Simulation summary

PET-OMat-S (machine-learned potential) predicts that monoclinic Sc4As2SbSe [P2/m, #10] (+3.6% biaxial strain in the (001) plane, other dimensions held) has an energy relative to the unstrained structure of 28.91 meV per atom and a half-trace of the in-plane stress tensor (compression negative) of 5.519 GPa.
MEAM (force field) predicts that W4Ni [I4/m] (-3% biaxial strain in the (001) plane, other dimensions held) (remark: doubtful: it relaxed to a cell whose proportions differ from the given one's by over 8%) has an energy relative to the unstrained structure of 60.78 meV per atom and a half-trace of the in-plane stress tensor (compression negative) of -23.71 GPa.